Calculated properties

* IrNa₄O₄ (space group I4/m, #87): GGA-PBE (remark: doubtful) calculated energy band gap 0.44 eV
* GaAlNBi (space group Pmm2, #25): AM05 calculated energy band gap 0.00 eV
* TiY₃O₆ (space group P6̄2m, #189): HSEsol calculated energy band gap 0.00 eV
* cesium lead tribromide (CsPbBr₃) (space group I4/mcm, #140): GGA-PBE calculated energy band gap 1.60 eV
* Mo₂SeS₃, two-dimensional (2D) nanosheet, biaxial strain ε_∥ = -0.8%: GLLB-SC calculated energy band gap 2.31 eV
* Ti2SnO6 (space group C222): GW (G₀W₀@PBE) calculated energy band gap 5.51 eV
* CsCl-type CsBr (space group Pm-3m): r²SCAN calculated energy band gap 5.16 eV [experiment: band gap = 7.3 eV]
* Ge7Si (space group P3m1): HSE calculated energy band gap 0.63 eV
* Sr2MgWO6 (space group I4/m): r²SCAN calculated energy band gap 3.39 eV [experiment: optical gap = 3.6 eV (onset of absorption, approximate)]
* NiIrHf₂ (space group P4/mmm, #123): GGA-PBE calculated energy band gap 0.00 eV
* Pt₅Ge₂Si₃ (space group C2/m, #12): WC calculated energy band gap 0.00 eV
* PtHgAs (space group P4/nmm, #129), 1.5 GPa: WC calculated energy band gap 0.00 eV